Calculated properties

- BaIrOS (P2₁/m, no. 11): DFT-HSE06 (remark: doubtful: it includes the strain energy of another functional's geometry) mixing enthalpy with respect to Cmcm BaIrO₂ and Cmcm BaIrS₂ 62.86 meV atom⁻¹